First-principles data

formula	symmetry	method	ΔEf [eV per atom]	experiment
AgMg4GaS6	P3	r²SCAN	-1.3	-
Ni2NbIn	Fm-3m	r²SCAN	-0.2	-
La2SbN	P2_1/m	r²SCAN	-1.6	-
ordered Cd0.5Zn0.5O	P3m1	r²SCAN	-1.4	-
Fe4Pt5	I4/mmm	r²SCAN	-0.2	-
Ir11Pt2CdSn12Bi2	P-3m1	r²SCAN	-0.2	-
CaZnIn(OH)S3	P-3m1	HSEsol	-1.2	-
Pd4AgHg3	P4/mmm	r²SCAN	-0.2	-
LiZn2GaO4	I-4	HSE	-1.8	-
AlP	P6_3mc	r2SCAN+rVV10	-0.7	AlP (cubic, F-43m): formation enthalpy -164.4 kJ/mol (298 K)
ordered Cs0.25Na0.75C6	P-6m2	r²SCAN	0.0	-
CaCuSb	P6_3/mmc	r²SCAN	-0.8	-